DFT results

r2SCAN+rVV10 gives a single Cr adatom on the Cu(111) surface a d_min(adatom–Cu) at the lowest-energy adsorption site of 2.53 Å, an adatom height at the lowest-energy site, relative to the outermost atom of the clean surface of 2.03 Å, a Bader partial charge at the energetically preferred site of 0.53 e, a Hirshfeld spin moment (absolute value) of the adsorbed atom at its global-minimum adsorption site of 4.62 μB and a hcp versus fcc hollow energy difference, hcp minus fcc of 0.009 eV.